DFT results

hexagonal La2O3, (10-11) slab, film thickness 8.9 Å by HISS+SOC -> electron affinity 0.77 eV; vs observed: La2O3 (P-3m1): electron affinity = 1.9 eV